Computed values

According to DFT-r2SCAN, SrSnBr4 in C2/m has a band gap Eg neglecting spin-orbit coupling (r2SCAN) of 2.71 eV.
At the DFT-r2SCAN level, Ge5Se4S in C2/m shows a volume-normalized absorption cross section of a small nanosphere in water (400–700 nm) of 6.7 μm²/μm³ and a volume-normalized absorption cross section of a small nanosphere in water (700–1350 nm) of 1.5 μm²/μm³.
According to DFT-r2SCAN, monoclinic Na2 Pd2 Se4 U1 in C2/m has a magnitude of the U spin magnetic moment with spin-orbit coupling of 1.41 μ_B.
According to DFT-r2SCAN, tetragonal As4 Ni1 Rh3 Y2 in P-4m2 has an Y 4d PDOS at EF (states/eV/Y atom) of 0.43, a Ni 3d PDOS at EF (states/eV/Ni atom) of 1.13, a Rh 4d PDOS at EF (states/eV/Rh atom) of 0.63, an As 4s PDOS at EF (states/eV/As atom) of 0.070 and an As 4p PDOS at EF (states/eV/As atom) of 0.33.
At the DFT-r2SCAN level, monoclinic Hg2 Sn2 Sr1 in C2/m shows an interband imaginary permittivity ε″ at 3 eV of 15 and an interband imaginary permittivity ε″ at 5 eV of 4.1.
At the DFT-r2SCAN level, tetragonal Fe1 Pt4 in I4/m shows a logarithmic derivative of the magnetic moment with respect to volume of 0.40 and a bulk modulus −V(∂P/∂V) of 246 GPa.
According to r2SCAN+U+rVV10, monoclinic Cl2 Ga2 I6 Mn1 in C2/m has a net magnetic moment μ of 0.00 μ_B/atom.
According to DFT-r2SCAN, hexagonal As1 Bi1 P2 Zr4 in P-6m2 has a bulk modulus of 123 GPa.